OFR2 gives MgZnSn2P4O16 (No. 12) (+1.5% biaxial strain in the (001) plane) a calculated Eg^dir of 2.997 eV.